compound; system; method; remark; result
melt-quenched amorphous Zr–Al–O (18.2 at.% Zr, 18.2 at.% Al and 63.6 at.% O); interstitial nitrogen; HSE; "this method missed its lab check; a learned potential made the glass"; "standard deviation over sites of the vertical charge transition level above the VBM, charge 0 to +1 0.40 eV; standard deviation over sites of the vertical charge transition level above the VBM, charge 0 to -1 0.44 eV; standard deviation over sites of the vertical charge transition level above the VBM, charge -1 to 0 0.21 eV; standard deviation over sites of the vertical charge transition level above the VBM, charge -2 to -1 0.19 eV; standard deviation over sites of the vertical charge transition level above the VBM, charge -2 to -3 0.10 eV; standard deviation over sites of the vertical charge transition level above the VBM, charge -3 to -2 0.34 eV"
melt-quenched amorphous Si–N–O (40 at.% Si, 40 at.% N and 20 at.% O); selenium-on-nitrogen substitution; HSE; "this method missed its lab check in oxides; a learned potential made the glass; only 3 of 6 sites gave a value"; "standard deviation over sites of the vertical charge transition level above the VBM, charge +2 to +1 1.34 eV; standard deviation over sites of the vertical charge transition level above the VBM, charge 0 to +1 0.59 eV"
amorphous HfO2; Hf vacancy; HSE; "this method missed its lab check; a learned potential made the glass; only 2 of 6 sites gave a value"; standard deviation over sites of the vertical charge transition level above the VBM, charge -4 to -3 0.14 eV
melt-quenched amorphous Al–Si–O (25 at.% Al, 12.5 at.% Si and 62.5 at.% O); zinc-on-aluminum substitution; HSE; "this method missed its lab check; a learned potential made the glass; HSE06 spreads holes too much in silica; only 3 of 6 sites gave a value"; standard deviation over sites of the vertical charge transition level above the VBM, charge 0 to -1 0.25 eV
melt-quenched amorphous Al–O (40 at.% Al and 60 at.% O); antimony-on-aluminum substitution; HSE; "this method missed its lab check; a learned potential made the glass"; "standard deviation over sites of the vertical charge transition level above the VBM, charge +2 to +1 0.38 eV; standard deviation over sites of the vertical charge transition level above the VBM, charge +1 to +2 0.27 eV; standard deviation over sites of the vertical charge transition level above the VBM, charge +1 to 0 0.17 eV; standard deviation over sites of the vertical charge transition level above the VBM, charge 0 to +1 0.56 eV; standard deviation over sites of the vertical charge transition level above the VBM, charge -1 to 0 0.54 eV"
melt-quenched amorphous Zn–Sn–O (20 at.% Zn, 20 at.% Sn and 60 at.% O); interstitial carbon; HSE; "this method missed its lab check; a learned potential made the glass"; standard deviation over sites of the vertical charge transition level above the VBM, charge -2 to -1 0.43 eV
melt-quenched amorphous silicon-nitrogen (42.9 at.% Si and 57.1 at.% N); interstitial bromine; HSE; "this method missed its lab check in oxides; a learned potential made the glass"; "standard deviation over sites of the vertical charge transition level above the VBM, charge +1 to 0 0.50 eV; standard deviation over sites of the vertical charge transition level above the VBM, charge 0 to -1 0.43 eV"
melt-quenched amorphous La–Al–O (20 at.% La, 20 at.% Al and 60 at.% O); interstitial nitrogen; HSE; "this method missed its lab check; a learned potential made the glass"; "standard deviation over sites of the vertical charge transition level above the VBM, charge 0 to +1 0.40 eV; standard deviation over sites of the vertical charge transition level above the VBM, charge 0 to -1 0.19 eV; standard deviation over sites of the vertical charge transition level above the VBM, charge -1 to 0 0.46 eV; standard deviation over sites of the vertical charge transition level above the VBM, charge -2 to -1 0.31 eV; standard deviation over sites of the vertical charge transition level above the VBM, charge -2 to -3 0.14 eV; standard deviation over sites of the vertical charge transition level above the VBM, charge -3 to -2 0.37 eV"